Task: estimate the DFT-PBEsol result for PtIr$_5$(010) surface [Cmmm] (11.6-Å-thick slab).
Answer: work function 5.67 eV

Task: estimate the DFT-HSE06 result for SnPd$_5$(10$\bar{1}$0) surface [R32] (5.5-Å-thick slab).
Answer: work function 4.86 eV

Q: What does DFT-PBEsol give for a (001) surface slab of Ga$_2$La$_3$Ge$_4$ (with a thickness of about 8 Å, orientation given in the ordered crystal's own axes)?
A: The work function is 4.00 eV.

Task: estimate the BEEF-vdW result for the (110) surface of Mn2CoAl [P4mm] (8.0 Å film).
Answer: work function 4.71 eV

Task: estimate the DFT-r2SCAN result for RhMo$_4$V$_5$(101) surface [P4/mmm] (11.9-Å-thick slab).
Answer: work function 3.64 eV

Task: estimate the DFT-HSE06 result for Al$_2$ZnLa$_4$(10$\bar{1}$1) surface [R$\bar{3}$m] (4.5-Å-thick slab).
Answer: work function 2.47 eV

Q: What does BEEF-vdW give for the (110) surface of MgGa5 [C2/m] (11.0 Å film)?
A: The work function is 4.35 eV.

Q: What does DFT-PBEsol give for Cu$_7$Ni$_2$(10$\bar{1}$0) surface [P$\bar{3}$1m] (15.0-Å-thick slab)?
A: The work function is 4.49 eV.

Task: estimate the WC result for a (110) surface slab of GaZnMg$_4$ (~12 Å thick, outermost Ga replaced by Si) (remark: doubtful).
Answer: work function 3.41 eV

Task: estimate the r2SCAN+rVV10 result for CuFeHf$_2$(110) surface [Fm$\bar{3}$m] (4.5-Å-thick slab).
Answer: work function 4.03 eV

Task: estimate the optPBE-vdW result for the (100) surface of CeNi2As2 [P4/nmm] (6.3 Å film).
Answer: work function 4.16 eV

Task: estimate the BEEF-vdW result for In$_4$NiPt$_2$(10$\bar{1}$1) surface [R$\bar{3}$m] (10.9-Å-thick slab).
Answer: work function 4.24 eV

Q: What does optB88-vdW give for HfSc$_4$N$_4$(10$\bar{1}$1) surface [R$\bar{3}$m] (11.0-Å-thick slab)?
A: The work function is 3.58 eV.

Task: estimate the DFT-r2SCAN result for Al$_2$Y$_4$O(100) surface [I4/mmm] (9.1-Å-thick slab).
Answer: work function 2.95 eV

Task: estimate the DFT-r2SCAN result for a (100) film of BaPdInSn2 (about 10 Å thick (on the ordered crystal's own axes), with Cd for the outermost In).
Answer: work function 3.55 eV

Task: estimate the DFT-PBEsol result for CoIr$_2$Sc$_3$(10$\bar{1}$0) surface [P$\bar{3}$m1] (11.6-Å-thick slab).
Answer: work function 3.38 eV